1. SnSiO4 (space group P6_3mc, hexagonal): PBEsol (remark: doubtful: the cell and its end members may not have kept one structure) energy of mixing from SiO2 and SnO2 in the P63/mmc structure 17.19 meV/atom